DFT results

PBEsol+SOC predicts that Cs2MoOBr5 (I4mm) (+1.5% biaxial strain in the (001) plane) has a maximum spin magnetic moment on a single atom of 0.806 μ_B and a largest magnitude of the atomic orbital moment μ_L of 0.022 μ_B.